Calculated properties

V3Al2C [P4132, cubic], (100) facet, VC termination above Al and, on the other side, Al termination above V
functional: r2SCAN
mean surface energy γ: 2.76 J/m2
half the trace of the mean surface stress tensor (tensile positive): 1.3 N/m

Mg2Ir5GaB2 [P4/mbm], (110) surface, ending in 2 Ga over MgIr2 and, on the other side, ending in MgIr2 over B
functional: r2SCAN
mean surface energy γ: 2.09 J/m2
half the trace of the mean surface stress tensor (tensile positive): 2.3 N/m

ditungsten carbide (W2C) [Pnnm, orthorhombic], (100) facet, W termination above W and, on the other side, C termination above W
functional: r2SCAN
mean surface energy γ: 3.40 J/m2
half the trace of the mean surface stress tensor (tensile positive): 1.8 N/m

DyB2C2 [P4/mbm, tetragonal], (100) facet, Dy termination above B and, on the other side, B termination above C
functional: r2SCAN
mean surface energy γ: 2.48 J/m2
half the trace of the mean surface stress tensor (tensile positive): 0.1 N/m

Cu3VTe3Se [R3m], (0001) surface, ending in V over 3 Te and, on the other side, ending in 3 Cu over Se
functional: r2SCAN
mean surface energy γ: 0.57 J/m2
half the trace of the mean surface stress tensor (tensile positive): 0.2 N/m

Zr6Pt7Al16 [Fm-3m], (110) surface, ending in Zr2Pt3Al8 over 2 Al and, on the other side, ending in 2 Al over 2 Zr
functional: r2SCAN
mean surface energy γ: 1.81 J/m2
half the trace of the mean surface stress tensor (tensile positive): 2.5 N/m

chalcopyrite cadmium tin arsenide, (101) facet, half a layer of Cd termination above As and Cd and, on the other side, half a layer of Cd termination above As and Sn
functional: r²SCAN+rVV10
mean surface energy γ: 0.79 J/m2
half the trace of the mean surface stress tensor (tensile positive): 0.7 N/m

Ti2Ni [Fd-3m, cubic], (111) facet, 3 Ti termination above Ni and, on the other side, Ni termination above 3 Ti
functional: r2SCAN
mean surface energy γ: 2.15 J/m2
half the trace of the mean surface stress tensor (tensile positive): 1.5 N/m

Y3Mg5 [Cmmm], (010) surface, ending in Y over 2 Mg and, on the other side, ending in YMg3 over Y
functional: r2SCAN
mean surface energy γ: 0.98 J/m2
half the trace of the mean surface stress tensor (tensile positive): 0.4 N/m

Ag2CuVTe4 [P-42m, tetragonal], (111) facet, V termination above Te and, on the other side, Ag2Cu termination above 3 Te
functional: r²SCAN+rVV10
mean surface energy γ: 0.56 J/m2
half the trace of the mean surface stress tensor (tensile positive): 0.2 N/m

MgZn3Se4 [P-43m, cubic], (110) facet, Zn2Se2 termination above MgZnSe2 and, on the other side, MgZnSe2 termination above Zn2Se2
functional: r2SCAN
mean surface energy γ: 0.44 J/m2
half the trace of the mean surface stress tensor (tensile positive): 0.3 N/m

ZrNi4In [F-43m, cubic], (110) facet, 2 Ni termination above ZrNi2In and, on the other side, ZrNi2In termination above 2 Ni
functional: r2SCAN
mean surface energy γ: 2.00 J/m2
half the trace of the mean surface stress tensor (tensile positive): 1.4 N/m

Sr2AgCuO4 [P4/mmm, tetragonal], (110) facet, AgCuO2 termination above O and, on the other side, O termination above 2 Sr
functional: r2SCAN
mean surface energy γ: 1.10 J/m2
half the trace of the mean surface stress tensor (tensile positive): 2.0 N/m

G-phase Zr6Co7Al16, (110) facet, Zr2Co3Al8 termination above 2 Al and, on the other side, 2 Al termination above 2 Zr
functional: r2SCAN
mean surface energy γ: 2.01 J/m2
half the trace of the mean surface stress tensor (tensile positive): 2.0 N/m

YSc3O6 [P21/m], (10-1) surface, ending in ScO over O and, on the other side, ending in 2 O over Y
functional: r2SCAN
mean surface energy γ: 1.48 J/m2
filled surface-state level above E_v: 0.26 eV
half the trace of the mean surface stress tensor (tensile positive): -1.0 N/m

PrVGe3 [P63/mmc, hexagonal], (10-11) facet, half a layer of Ge termination above V and, on the other side, half a layer of Ge termination above Ge
functional: r2SCAN
mean surface energy γ: 1.32 J/m2
half the trace of the mean surface stress tensor (tensile positive): 1.6 N/m

Sr6Nb2O11 [P1, triclinic], (012) facet, O termination above NbO and, on the other side, Sr2O2 termination above SrO
functional: r2SCAN
mean surface energy γ: 0.98 J/m2
half the trace of the mean surface stress tensor (tensile positive): 0.6 N/m

Sr2CoF6 [P21/c], (001) surface, ending in F over Co and, on the other side, ending in F over Sr2F2
functional: r²SCAN+U
mean surface energy γ: 0.75 J/m2
unoccupied surface-state depth (E_c − E_ss): 0.13 eV
half the trace of the mean surface stress tensor (tensile positive): 0.0 N/m

BaAl2Si2 [Pnma], (101) surface, ending in Si over Ba and, on the other side, ending in Al over Si, Si, Al and Si
functional: r2SCAN
mean surface energy γ: 1.00 J/m2
half the trace of the mean surface stress tensor (tensile positive): 0.4 N/m

BaMg2Ag4 [I4/mmm, tetragonal], (110) facet, Ag termination above 2 Mg and, on the other side, BaAg2 termination above Ag
functional: r2SCAN
mean surface energy γ: 0.71 J/m2
half the trace of the mean surface stress tensor (tensile positive): 0.8 N/m

LaScSb [I4/mmm], (101) surface, ending in half a plane of La over Sc and, on the other side, ending in half a plane of La over Sb
functional: r²SCAN+rVV10
mean surface energy γ: 1.24 J/m2
half the trace of the mean surface stress tensor (tensile positive): 1.3 N/m

NaAg3O2 [Ibam, orthorhombic], (011) facet, half a layer of Na termination above O
functional: r2SCAN
mean surface energy γ: 0.87 J/m2
unoccupied surface-state depth (E_c − E_ss): 0.47 eV
half the trace of the mean surface stress tensor (tensile positive): 1.0 N/m

ThCr2Si2-type LaCo2Si2 [I4/mmm, tetragonal], (001) facet, Si termination above 2 Co and, on the other side, La termination above Si
functional: r2SCAN
mean surface energy γ: 1.42 J/m2
half the trace of the mean surface stress tensor (tensile positive): 1.1 N/m

BeGeSb2 [I-42d, tetragonal], (101) facet, half a layer of Sb termination above Be
functional: r²SCAN+rVV10
mean surface energy γ: 0.92 J/m2
half the trace of the mean surface stress tensor (tensile positive): 2.2 N/m

Sc3InS [Pnma], (001) surface, ending in half a plane of In over Sc
functional: r2SCAN
mean surface energy γ: 1.37 J/m2
half the trace of the mean surface stress tensor (tensile positive): 1.1 N/m

YMgAg [P-62m, hexagonal], (10-10) facet, Mg termination above Ag and, on the other side, YMgAg termination above Mg
functional: r2SCAN
mean surface energy γ: 1.10 J/m2
half the trace of the mean surface stress tensor (tensile positive): 0.5 N/m

Ca5InAl2 [I4/mcm, tetragonal], (001) facet, In termination above 2 Ca and, on the other side, 2 Ca termination above CaAl2
functional: r2SCAN
mean surface energy γ: 0.66 J/m2
half the trace of the mean surface stress tensor (tensile positive): -0.4 N/m

B2 ZrCo [Pm-3m], (111) surface, ending in Zr over Co and, on the other side, ending in Co over Zr
functional: r2SCAN
mean surface energy γ: 2.29 J/m2
half the trace of the mean surface stress tensor (tensile positive): 2.2 N/m

HfZrAu2Ga2 [P-6m2, hexagonal], (10-10) facet, 2 Ga termination above HfZr and, on the other side, 2 Au termination above HfZr
functional: r2SCAN
mean surface energy γ: 1.96 J/m2
half the trace of the mean surface stress tensor (tensile positive): 3.4 N/m

CdZn3Se4 [P-43m], (110) surface, ending in CdZnSe2 over Se and, on the other side, ending in Se over 2 Zn
functional: r2SCAN
mean surface energy γ: 0.39 J/m2
half the trace of the mean surface stress tensor (tensile positive): 0.3 N/m

WRu3 [Pm-3m], (110) surface, ending in 2 Ru over WRu and, on the other side, ending in WRu over 2 Ru
functional: r2SCAN
mean surface energy γ: 3.05 J/m2
half the trace of the mean surface stress tensor (tensile positive): 2.5 N/m

Zr5C4N [R-3m, rhombohedral], (10-11) facet, half a layer of C termination above Zr and N and, on the other side, half a layer of C termination above Zr, C, Zr, C, Zr and C
functional: r2SCAN
mean surface energy γ: 3.34 J/m2
half the trace of the mean surface stress tensor (tensile positive): -1.2 N/m